With r2SCAN+rVV10, we obtain for PbGeS2 (P-1) a ΔEf of -0.46 eV atom⁻¹.